Simulation summary

compound  space group  system  functional  volume per atom [Å³ per atom]
Ca3Sc3Si2TaO14  P321  -  DFT-r2SCAN  13.1
CuMo8  I4/mmm  +1% uniaxial strain along [110]  DFT-PBEsol  15.0